the Pd adatom on Si-terminated MnP-type PdSi(100), ideal cut
functional: PBEsol + transition-state theory with r²SCAN vibrations
remark: the same calculation in r2SCAN missed its lab check on pure metals' adatoms; its lowest form is Pd on Si's site plus Si adatom; a lower form of the defect may exist; may not be converged with the cell's size; another, rearranged cut of this plane is lower; this ideal face wouldn't be stable in equilibrium
log10 of the [010]-direction defect diffusion coefficient in cm²/s at 300 °C: -6.1
log10 of the surface mass-transport diffusivity δD (cm³/s) at 100 °C along [010], stoichiometric crystal: -23.9
log10 of the surface mass-transport diffusivity δD (cm³/s) at 300 °C along [010], stoichiometric crystal: -19.9
log10 of the surface mass-transport diffusivity δD (cm³/s) at 400 °C along [010], stoichiometric crystal: -18.8

adsorbed silicon atom on the Si-terminated surface of (101)-oriented C11b WSi2, bulk-truncated surface, most stable termination
functional: RPBE + transition-state theory with r²SCAN vibrations
remark: the same calculation in r2SCAN missed its lab check on pure metals' adatoms; this ideal face wouldn't be stable in equilibrium
log10 of the [010]-direction defect diffusion coefficient in cm²/s at 300 °C: -7.4

adsorbed silicon atom on the Si-terminated surface of (101)-oriented C11b MoSi2, bulk-truncated surface, most stable termination
functional: r²SCAN + transition-state theory with r²SCAN vibrations
remark: this method missed its lab check on pure metals' adatoms; this ideal face wouldn't be stable in equilibrium
log10 of the surface-defect hopping diffusivity in cm²/s at 300 °C, transverse to [010]: -6.8

rhombohedral CaSi2 [R-3m], Ca–Si vacancy pair
functional: RPBE + transition-state theory with r²SCAN vibrations
remark: the same calculation in r2SCAN missed its lab check on diffusion in compounds; the path runs obliquely to this direction
log10 of the basal-plane defect diffusion coefficient in cm²/s at 300 °C: -7.2